Calculations on RuHCl₃(a) → RuCl₃(a) + H(a) on the Ru(0001) facet with rev-vdW-DF2 yield a TS Ru···H distance (bond cleavage) of 2.50 Å, an imaginary frequency of the transition state (magnitude, rigid slab) of 555 cm⁻¹, a Bader charge on the adsorbate in the transition state (net) of -1.04 e and a ΔZPE‡ (forward) of -0.08 eV.